revPBE gives orthorhombic Hf2SnGeO8 in Immm (remark: doubtful: it includes the strain energy of another functional's geometry) a mixing enthalpy with respect to Cmmm HfGeO4 and Cmmm HfSnO4 of 4.634 meV atom⁻¹.